{"formula": "bixbyite In2O3", "sg": "Ia-3", "case": "C on O's site, net spin 1 μB at charge +3 and 0 μB at charge +2", "xc": "DD-r2SCAN", "remark": "it has rearranged away from the named sites; a lower state was found; one charge is never the lowest (negative U); the host also self-traps holes; such values missed their lab check", "emission width at 0 K (hole capture at charge +2) [eV]": 0.36}
{"formula": "H2* → 2 H* on ethylbenzene-precovered Mo(110) (2.3 PhEt nm⁻²)", "case": "1.75 nm² cell, PhEt: ethylbenzene", "xc": "harmonic transition-state theory on RPBE//rev-vdW-DF2", "remark": "any barrier to entering the layer is left out", "log10 of the reaction probability per collision from the gas (300 °C, if the layer doesn't block it)": -0.3}
{"formula": "non-crystalline In-Zn oxide of metal composition In:Zn = 1:5", "case": "O atom (of those within 4 Å) whose 1s level changes most at an O vacancy (charge +2)", "xc": "r2SCAN with a full core hole", "remark": "such values missed their lab check; a learned potential made the glass; some sites aren't minima in HSE06; some sites include a lasting rearrangement of the glass", "scatter (1σ) of the shift of the centroid of the O K-edge absorption (over 25 sites) [eV]": 0.26, "shift of the centroid of the O K-edge absorption (relative to the same atom without the defect, mean over the 3 sites where it's bonded to 2 In and 2 Zn) [eV]": -0.22, "shift of the centroid of the O K-edge absorption (relative to the same atom without the defect, mean over the 11 sites where it's bonded to 1 In and 3 Zn) [eV]": -0.06, "shift of the centroid of the O K-edge absorption (relative to the same atom without the defect, mean over the 9 sites where it's bonded to 4 Zn) [eV]": -0.08}
{"formula": "aqueous reaction with reactants HOCl and SiH(SiH3)2(OSiH3) and products HCl and Si(OH)(SiH3)2(OSiH3)", "case": "1 M undissociated species in pure water, implicit solvent only", "xc": "r2SCAN-D4/SMD//B3LYP-D4", "remark": "checked against only a few measurements", "Gibbs energy of reaction at 25 °C [kJ/mol]": -345.0}
{"formula": "AlN", "case": "aluminum self-interstitial (Al_i), spin state with total moment 1 μB for defect charge +2 and 0 μB for defect charge +1", "xc": "DFT-HSE06", "remark": "one charge is never the lowest (negative U)", "mass-weighted displacement ΔQ between the charge states (+2/+1) [amu^½ Å]": 4.06, "largest displacement of an atom between the charge states (+2/+1) [Å]": 0.53}
{"formula": "non-crystalline In-Ga oxide of metal composition In:Ga = 1:5", "case": "Ga atom (neighbours O at 1.85, 1.87 and 1.89 Å; H at 1.56 Å; nearest metal Ga at 3.05 Å; 1.56 Å from the defect) at an O vacancy holding one H (charge -1; as H on metal; the missing O was bonded to 1 In and 2 Ga; nearest metals Ga at 1.7 Å, In at 1.8 Å, Ga at 2.2 Å, Ga at 3.2 Å and Ga at 3.3 Å)", "xc": "LAK on r2SCAN geometries", "remark": "such values missed their lab check; a learned potential made the glass; metals trap two of the electrons, and in HSE06 such forms are almost never as stable as charge +1", "quadrupole coupling C_Q of ⁷¹Ga [MHz]": -22.4, "field-gradient asymmetry η": 0.28}
{"formula": "reactant complex of the gas-phase ligand exchange Cu(dmap)2 + Al(CH3)3 → Cu(dmap)(CH3) + Al(dmap)(CH3)2", "case": "doublet; dmap: 1-dimethylamino-2-propoxide", "xc": "PBE0-D3(BJ)//ωB97X-D3(BJ)", "remark": "not checked against measurements", "enthalpy at 298 K relative to the separated reactants [kJ/mol]": -148.1}
{"formula": "zinc-blende ZnS", "case": "aluminum–aluminum complex (Al_Zn–Al_Zn), charge 0, atom: Al with 4 S at 2.32 to 2.80 Å and 1 Al at 2.56 Å, part of the defect", "xc": "PBEsol ΔSCF on r2SCAN geometries", "remark": "such values missed their lab check, which had only other elements", "core-level Al 2p binding-energy shift (relative to Al on Zn's site at charge +1) [eV]": -1.39}
{"formula": "NbC", "sg": "Fm-3m", "case": "silicon diffusion via vacancies, C-substitutional, in a pair with V_C, rich limits at Δμ_i = 0 or zero vacancy formation energy, whichever is reached first, without other compounds", "xc": "optB86b-vdW on r2SCAN geometries", "remark": "the same calculation in r2SCAN missed its lab check; diffusion in real samples may be far faster", "activation energy of diffusion with equilibrium vacancies (Nb-rich) [eV]": 2.50, "activation energy of diffusion with equilibrium vacancies (C-rich) [eV]": 2.63}
{"formula": "monoclinic HfO2", "case": "interstitial silver (Ag_i), charge 0, spin 1/2, about C1 symmetry, nucleus: Hf with 7 O at 2.06 to 2.27 Å and 1 Ag at 2.75 Å, 2.75 Å from the atom with the most spin", "xc": "r2SCAN on HSE06 geometries", "remark": "this charge is never the stable one", "net spin on the atom (in its Voronoi cell) [electrons]": 0.124}
{"formula": "non-crystalline In-Zn oxide of metal composition In:Zn = 1:1", "case": "H atom (neighbours In at 1.83 Å (which has 4 O), In at 2.13 Å (5 O); nearest O at 2.83 and 2.86 Å) at an O vacancy holding one H (charge 0; as H on metal; the missing O was bonded to 3 In; nearest metals In at 2.0 Å, In at 2.3 Å, Zn at 2.8 Å, In at 2.8 Å and Zn at 3.2 Å)", "xc": "LAK on r2SCAN geometries", "remark": "not checked against measurements; a learned potential made the glass; it may ionize in a larger cell; this form is never the stable one in HSE06", "isotropic ¹H hyperfine coupling [MHz]": 32.4, "principal ¹H hyperfine value (smallest in size) [MHz]": 30.7, "principal ¹H hyperfine value (middle in size) [MHz]": 31.2, "principal ¹H hyperfine value (largest in size) [MHz]": 35.1}
{"formula": "wurtzite GaN with Ca on 12.5% of the cation sites and Ge on 12.5% of the cation sites", "case": "stress-free, one quasi-random Ga36Ca6Ge6N48 cell", "xc": "DFT-HSE06", "remark": "not checked against measurements", "electromechanical coupling kt² [%]": 2.3}
{"formula": "clean GaAs(110)", "case": "C atom (bonded to O and 2 C, and to As of the surface) of intact adsorbed hexafluoroacetylacetone (enol), surface concentration Γ = 0.74 nm⁻²", "xc": "HSE06 ΔSCF on r2SCAN+rVV10 geometries", "remark": "its lab check passed, but had no case like this", "core-level C 1s binding energy (from the vacuum level of the adsorbate-free surface, calibrated to one measured line) [eV]": 291.67}
{"formula": "non-crystalline Ga-Zn oxide of metal composition Ga:Zn = 1:5", "case": "Zn atom (bonded to 4 O; 3.26 Å from the defect) at an O vacancy holding one H (charge +1; as H on metal; the missing O was bonded to 5 Zn; nearest metals Zn at 1.9 Å, Zn at 2.3 Å, Zn at 2.3 Å, Zn at 2.4 Å and Zn at 2.7 Å)", "xc": "LAK on r2SCAN geometries", "remark": "such values missed their lab check; a learned potential made the glass", "quadrupole coupling C_Q of ⁶⁷Zn [MHz]": 30.2}
{"formula": "W(110) (clean surface)", "case": "surface W atom (bonded to 10 W, and to N of the adsorbate; 0.1 Å above the adsorbate-free surface's top heavy atom) beside intact adsorbed NF3, surface concentration Γ = 0.88 nm⁻²", "xc": "r2SCAN+rVV10", "remark": "at best metastable, as a reacted form is lower", "shortest bond length W-W [Å]": 2.74, "longest bond length W-W [Å]": 3.17, "bond length W-N (to the adsorbate) [Å]": 2.31}
{"formula": "(0001) LaF3 surface", "case": "ligand transfer F* + TiBr4 → Br* + TiFBr3, which hands Br to a top La atom (originally bonded to 9 F), surface area of 1.33 nm² per cell", "xc": "transition-state theory on ωB97M-V//r2SCAN+rVV10", "remark": "r2SCAN+rVV10 missed its lab check on barriers; a higher saddle may lie on the way; other bonds change too; the products lie above the transition state; the saddle may be that of another motion", "log10 of the rate constant of crossing the barrier in s⁻¹ (from the adsorbed state, 150 °C)": 8.5, "log10 of the rate constant of crossing the barrier in s⁻¹ (from the adsorbed state, 250 °C)": 9.2, "log10 of the rate constant of crossing the barrier in s⁻¹ (from the adsorbed state, 350 °C)": 9.7}